First-principles data

| crystal | space group | functional | remark | piezoelectric modulus d31 [pC/N] | piezoelectric modulus d32 [pC/N] | piezoelectric modulus d33 [pC/N] | piezoelectric modulus d35 [pC/N] |
|---|---|---|---|---|---|---|---|
| Bi4Ti3O12 | Cc | r2SCAN | signs depend on the cell's orientation | -9.9 | 20.6 | 36.2 | -9.9 |